{"formula": "HfSiO4", "sg": "I41/amd", "case": "Sn on Hf's site, charge +1, spin 1/2, about C1 symmetry, nucleus: Si with 4 O at 1.60 to 1.66 Å, 1.66 Å from the atom with the most spin", "xc": "DD-PBE0 on HSE06 geometries", "remark": "the isotropic part lacks core polarization", "isotropic ²⁹Si hyperfine coupling a [MHz]": 22.0, "axial ²⁹Si hyperfine coupling b (A∥ = a + 2b) [MHz]": -0.89}
{"formula": "InAl₃P₄", "sg": "P-43m", "case": "germanium on the indium site (Ge(In)), an ordered alloy, with the pure elements as reservoirs", "xc": "DFT-HSE06", "remark": "not checked against measurements", "formation energy with Fermi level in mid gap [eV]": 0.59, "most stable charge with Fermi level in mid gap [e]": 1, "formation energy with Fermi level at valence band top (charge +1) [eV]": -0.61, "formation energy with Fermi level at valence band top (charge 0) [eV]": 1.53}
{"formula": "Mo(CH₂CHCH₂)₄(ads) → Mo(CH₂CHCH₂)₃(ads) + CH₂CHCH₂(ads) on O-covered Mo(110), initial O coverage 11.4 atoms nm⁻²", "case": "1.75 nm² cell", "xc": "harmonic transition-state theory on optB88-vdW//rev-vdW-DF2", "remark": "the same calculation in rev-vdW-DF2 missed its lab check on clean surfaces' barriers; the layer has a lower arrangement that the search missed; may be too fast, as any rise to the separated fragments isn't counted", "log10 of the forward rate constant in s⁻¹ (200 °C)": -5.5, "log10 of the forward rate constant in s⁻¹ (300 °C)": -2.4, "log10 of the forward rate constant in s⁻¹ (400 °C)": -0.2, "log10 of the reaction probability per collision from the gas (300 °C, if the layer doesn't block it)": -9.3}
{"formula": "Si dangling bond (backed by three O) with added Br near the interface of SiO2 on Si0.75Ge0.25(110) strained to Si", "case": "4.3 Å into the amorphous SiO2 from interface 2", "xc": "DFT-HSE06", "remark": "one site in one model; shallow levels aren't counted; a lower structure may be missing", "stable charge across the gap of Si0.75Ge0.25 [e]": 0.00}
{"formula": "β-Si3N4(0001) with 6.0 OH and 6.0 NH per nm²", "case": "C atom (in C11H24HfN3; bonded to 3 H and N; one of 6 alike) of reacted HfCp(NMe2)3 (turned into C11H24HfN3 (with H from the slab, on O)), coverage 0.67 per nm²", "xc": "r2SCAN ΔSCF on r2SCAN+rVV10 geometries", "remark": "not checked against measurements; the surface is metastable, as it has a lower form; other products may be lower", "core-level C 1s binding-energy shift (relative to C bonded to 3 H and N in gaseous HfCp(NMe2)3) [eV]": -0.03, "initial-state part of the C 1s shift (relative to C bonded to 3 H and N in gaseous HfCp(NMe2)3) [eV]": 0.76, "final-state (screening) part of the C 1s shift (relative to C bonded to 3 H and N in gaseous HfCp(NMe2)3) [eV]": -0.79}
{"formula": "gallium antimonide (GaSb)", "sg": "F-43m", "case": "in tension along [210], other stresses relaxed", "xc": "RPBE", "true tensile stress (at 1% tensile strain) [GPa]": 0.62, "true tensile stress (at 2.5% tensile strain) [GPa]": 1.52, "true tensile stress (at 5% tensile strain) [GPa]": 2.94, "true tensile stress (at 7.5% tensile strain) [GPa]": 4.17, "true tensile stress (at 10% tensile strain) [GPa]": 5.27, "true tensile stress (at 12.5% tensile strain) [GPa]": 6.17}
{"formula": "copper dialuminide (CuAl₂)", "sg": "I4/mcm", "case": "Ta randomly substituted for Al, 11.9 per 100 lattice sites, or 18% of the Al sites", "xc": "DFT-PBEsol", "typical distance from Ta to the nearest Ta [Å]": 2.87, "typical distance from Ta to the nearest Cu [Å]": 2.65, "typical distance from Ta to the nearest Al [Å]": 2.71, "typical distance from Cu to the nearest Cu [Å]": 2.38, "typical distance from Cu to the nearest Al [Å]": 2.47, "typical distance from Al to the nearest Al [Å]": 2.72}
{"formula": "Ga₂O₃ in the amorphous phase", "case": "O atom (neighbours Ga at 1.79 Å (which has 3 O), Ga at 1.90 Å (5 O), Ga at 2.21 Å (5 O); 2.64 Å from the defect) at an O vacancy with one H 2.1 Å away (charge 0; as H on metal; the missing O was bonded to 3 Ga; the metals nearest to the vacant site are Ga at 1.1 Å, Ga at 1.8 Å, Ga at 3.0 Å, Ga at 3.5 Å and Ga at 3.7 Å)", "xc": "LAK on r2SCAN geometries", "remark": "a learned potential made the glass; this form is never the stable one in HSE06", "net s spin on the atom (in its PAW sphere) [electrons]": 0.005, "net p spin on the atom (in its PAW sphere) [electrons]": 0.094}